Crystal & Symmetry & System & Functional & Remark & ²⁷Al isotropic hyperfine coupling constant [MHz] & ²⁷Al anisotropic hyperfine constant b (A∥ = a + 2b) [MHz] \\
\hline
alpha-Al2O3 & R-3c & C on O's site next to N on O's site, charge +2, spin 1/2, about C1 symmetry, nucleus: Al with 5 O at 1.82 to 2.01 Å and 1 N at 2.25 Å, 3.17 Å from the atom with the most spin & r2SCAN on HSE06 geometries & the isotropic part lacks core polarization & 18.3 & 2.56 \\
wurtzite AlN & - & N on the Al site ($\mathrm{N_{Al}}$), charge -1, spin 1/2, about Cs symmetry, nucleus: Al with 4 N at 1.89 to 1.90 Å, 5.89 Å from the atom with the most spin, mean of 2 alike & HSE & the isotropic part lacks core polarization & 2.46 & 0.23 \\